Computed values

| Compound | Symmetry | System | Functional | Remark | log10 of the Cu tracer diffusivity D* (or its upper limit) from 600 K MD simulations of the pristine crystal with a universal ML force field [cm²/s] |
|---|---|---|---|---|---|
| Cu3GeS3Br | Pm | element: Cu, temperature: 600, vacancies: 0 | PET-MAD, by classical dynamics | an upper limit | -8.26 |